With MACE-MPA-0 (machine-learned potential), we obtain for CsSnClI2 in P4/mmm a volume of 44.6 Å³/atom.
Calculations on Cs2K3AgO2Te in P-4m2 with r2SCAN meta-GGA yield a ρ_calc of 3.505 g/cm^3, an average nearest-neighbor distance ⟨dNN⟩ of 2.659 Å, a lattice constant a of 5.756 Å, a cell length c of 9.302 Å and an average nearest-neighbor distance at the 2-coordinate Ag site of 2.017 Å.
With HSE06 hybrid DFT, we obtain for ZnHfO3 in R3c a computed Eg (direct) of 5.403 eV.
Calculations on NaMnO2 in P-1 with TPSS yield a computed electronic band gap of 1.60 eV.
With SevenNet-l3i5 (machine-learned potential), we obtain for MnFeCo3Ni3 in P-4m2 a volume of 11.0 Å³/atom.
Calculations on EuAl4 in I4/mmm with DFT (PBEsol) (remark: doubtful) yield a N(E) within ~0.2 eV of EF of 0.410 states/eV per atom and a spin polarization P close to the Fermi level of 31.62 %.
With SevenNet-l3i5 (machine-learned potential), we obtain for Zn4STe3 in Pmm2 a volume of 27.1 Å³/atom.
With SevenNet-0+D3(BJ) (machine-learned potential), we obtain for RbKSn2O3 in R-3m (+1% (0001) biaxial strain, out-of-plane dimension fixed) (remark: without LO-TO splitting) an ω_max(Γ) of 595 1/cm.